When AlGaIn2S6 [P-6m2] (under an applied pressure of 0.5 GPa) is calculated with PET-OMat-S (machine-learned potential), the atomic volume is 21.3 Å3/atom.